DFT results

| Compound | Case | Functional | Lattice thermal conductivity along c at 300 K by the Boltzmann equation in PBEsol [W/(m K)] |
|---|---|---|---|
| antiperovskite Sr3BiN | temperature: 300 | DFT-PBEsol | 2.92 |